First-principles data

MnGeN2 in P63/mmc was studied in PBEsol, where its lowest optical phonon at the zone centre (negative if imaginary) equals 62.71 cm⁻¹.